Calculations on TiNb$_{2}$Ni$_{2}$Ru (space group I4/mmm) with PET-OMat-S (machine-learned potential) (remark: doubtful: the cell and its end members may not have kept one structure) yield an enthalpy of mixing ΔH$_{mix}$ from the P4/mmm end members TiNb$_{2}$Ru$_{3}$ and TiNb$_{2}$Ni$_{3}$ of -1.936 meV/atom.